First-principles data

r²SCAN+rVV10 run on C2H8Br2N4S2Se [P21/c] finished: mean Bader charge (C) = 1.20 e, mean Bader charge (H) = 0.49 e, mean Bader charge (N) = -1.32 e, mean Bader charge (Se) = 0.36 e, mean Bader charge (S) = 0.01 e, mean Bader charge (Br) = -0.70 e
DFT (r2SCAN) run on Y2MgN [P63/mmc] finished: width of hyperbolic range = 0.00 eV, mean interband ε2 from 800 to 2500 nm = 39
r²SCAN+rVV10 run on Rb3ZrS3 [C2/m] finished: computed least direct gap = 0.74 eV
DFT (r2SCAN) run on Fe4Al3B2 [P4/mmm] finished: net magnetic moment = 0.00 μB per atom
DFT (r2SCAN) run on Co5Zn4 [I4/mmm] finished: electrons per atom (filled shells, Co 3d) = 7.9, band centre from the Fermi level (filled shells, Co 3d) = -2.46 eV, electrons per atom (filled shells, Zn 3d) = 10, band centre from the Fermi level (filled shells, Zn 3d) = -7.72 eV
DFT (r2SCAN) run on Sr2MgGa [P4/mmm] finished: elastic constant (C11) = 41.1 GPa, elastic constant (C12) = 18.5 GPa, elastic constant (C13) = 19.8 GPa, elastic constant (C33) = 34.6 GPa, elastic constant (C44) = 28.1 GPa, elastic constant (C66) = 20.2 GPa
DFT (r2SCAN) run on Au4GaBi2Sb [P2/m], 121Sb Mössbauer spectrum finished: isomer shift against InSb (Sb) = -1.49 mm/s, quadrupole coupling (Sb) = -2.50 mm/s, field gradient Vzz (Sb) = 5.71 ×10²¹ V/m², field gradient's asymmetry (Sb) = 0.48
r²SCAN+U+rVV10 run on K3NaCr2Br9 [P-3m1] finished: volume = 29.3 Å³ per atom
DFT (r2SCAN) run on L12 HoAl3 finished: interband ε2 (3 eV) = 21, interband ε2 (5 eV) = 8.3
r²SCAN+rVV10 run on Ag2MnInSe4 [I-4] finished: resistivity times mean free path along worst axis = 40.5 ×10⁻¹⁶ Ω m², spin polarisation of current = 100 %
r²SCAN+rVV10 run on AsSe [P-3m1] finished: bulk over shear modulus = 1.58, longitudinal sound speed = 3.64 km/s, transverse sound speed = 2.13 km/s, mean sound speed = 2.36 km/s, Debye temperature = 248 K, minimum lattice thermal conductivity = 0.54 W/(m K)
DFT (r2SCAN) run on Heusler Co2TaGa finished: electrons per atom (filled shells, Ga 4p) = 2.7, band centre from the Fermi level (filled shells, Ga 4p) = -3.88 eV
r²SCAN+U run on FeVO3 [P21/c] finished: mean spins with what they induce (Fe) = 4 μB, mean spins with what they induce (V) = 1 μB
DFT (r2SCAN) run on ScRhSb [Pnma] finished: formation energy = -0.99 eV per atom
DFT (r2SCAN) run on Ti3TaC4 [Pm-3m] finished: states at the Fermi level = 0.21 per eV per atom
DFT (r2SCAN) run on GdPtAs [P63/mmc] finished: log moment slope with log volume = 0.09, hydrostatic bulk modulus = 111 GPa
DFT (r2SCAN) run on Ca4TlPbN2 [Amm2] finished: states at Fermi level with spin-orbit coupling = 0.19 per eV per atom
DFT (r2SCAN) run on Cu5Zn2Ga [I4/mmm] finished: volume = 12.3 Å³ per atom
DFT (r2SCAN) run on WO(P2O7) [P21/c] finished: cohesive energy with spin-orbit coupling = 5.61 eV/atom
r²SCAN+U run on NaPuCl4 [P4/mmm] finished: net magnetic moment = 0.83 μB per atom
DFT (r2SCAN) run on NiCr2S4 [C2/m] finished: elastic constant (C11) = 134 GPa, elastic constant (C12) = 33.5 GPa, elastic constant (C13) = 43.9 GPa, elastic constant (C22) = 176 GPa, elastic constant (C23) = 57.4 GPa, elastic constant (C33) = 160 GPa
r²SCAN+rVV10 run on PtRhSe4 [P2/m] finished: reflectance (450 nm) = 54 %, reflectance (550 nm) = 49 %, reflectance (633 nm) = 48 %, reflectance (650 nm) = 48 %
DFT (r2SCAN) run on MgFeRh2 [P4/mmm] finished: electrons per atom (filled shells, Fe 3d) = 6.4, band centre from the Fermi level (filled shells, Fe 3d) = -3.56 eV, electrons per atom (filled shells, Rh 4d) = 8.6, band centre from the Fermi level (filled shells, Rh 4d) = -2.22 eV
DFT (r2SCAN) run on Ca2In2O5 [Pnma] finished: electron mass (along a) = 0.36 m_e, electron mass (along b) = 0.39 m_e, electron mass (along c) = 0.41 m_e
r²SCAN+rVV10 run on CsTl2ZrBr8 [P2/m] finished: computed band gap with spin-orbit coupling = 0.00 eV
r²SCAN+rVV10 run on C6H6NO6P [P21] finished: nearest neighbours (H–O) = 1.01 Å, nearest neighbours (C–H) = 1.08 Å, nearest neighbours (O–N) = 1.23 Å, nearest neighbours (C–C) = 1.38 Å, nearest neighbours (C–O) = 1.39 Å, nearest neighbours (P–O) = 1.50 Å
DFT (r2SCAN) run on LiGeSbO5 [C2/c] finished: electrons per atom (filled shells, Ge 4s) = 0.5, band centre from the valence band top (filled shells, Ge 4s) = -7.20 eV, electrons per atom (filled shells, Ge 4p) = 1.0, band centre from the valence band top (filled shells, Ge 4p) = -4.03 eV, electrons per atom (filled shells, Sb 5s) = 0.7, band centre from the valence band top (filled shells, Sb 5s) = -8.17 eV
DFT (r2SCAN) run on Ba3In2WO9 [P-3m1] finished: nearest neighbours (W–O) = 1.93 Å, nearest neighbours (In–O) = 2.09 Å, nearest neighbours (Ba–O) = 2.83 Å
DFT (r2SCAN) run on CaNiSn2 [Cmcm] finished: unscreened plasma energy of free electrons = 4.54 eV, least unscreened plasma energy over polarisations = 4.36 eV, lowest plasmon = 13.52 eV, sunlight absorbed by an opaque piece = 45 %, daylight through a 10 nm film = 27 %, width of hyperbolic range = 0.00 eV
r²SCAN+rVV10 run on Nb3MoSeS7 [R3m] finished: volume = 19.5 Å³ per atom
r²SCAN+U run on FrMgCoF6 [Imma] finished: distance to the next valence band of its spin = 0.01 eV
DFT (r2SCAN) run on SrIrSi [Cmce] finished: nearest neighbours (Ir–Si) = 2.25 Å, nearest neighbours (Sr–Ir) = 3.30 Å